We ran DFT (PBEsol) on the band of the rock of CH3 bonded to Hf (mixed with the motion of the slab's own bonds; 3 modes per cell) at the reacting site after the step O-H* + Hf(MeCp)2Me(OMe) → O-Hf(MeCp)Me(OMe)* + MeCpH on low-cristobalite SiO$_2$(101) (single-silanol coverage: 4.9 nm⁻²) (cell area 1.6 nm²) (remark: not checked against measurements; the product may have lower forms; less sure, as it couples to atoms that were held; rough, from few k-points) and found that its in-plane IR intensity per cell (x + y) is 51 km/mol.